1. Zr(NEtMe)4 adsorbed on bare CoSi2(111), ending in a Si-Co-Si trilayer, non-dissociative adsorption, θ = 0.91 nm⁻²: vdW-DF2 shortest bond from adsorbate N to surface Si 1.91 angstrom
2. N(CH3)2 adsorbed on Si-terminated tetragonal MoSi2(112) precovered with 1.6 N(CH3)2 per nm², 1.24 nm² cell: rev-vdW-DF2 shortest N–Si bond length between adsorbate and surface 1.74 angstrom, maximum C-H bond length within the adsorbate 1.11 angstrom, adsorbate C–N bond length 1.45 angstrom
3. Zr(NEtMe)4 adsorbed on bare NiSi(010), in the setting Pnma, whose b is the shortest axis, non-dissociative adsorption, θ = 0.44 nm⁻²: vdW-DF2 (remark: partly dissociated, with a bond stretched by over 18%; the thin slab distorts; the surface is metastable, as it has a lower form) shortest bond from adsorbate N to surface Si 1.91 angstrom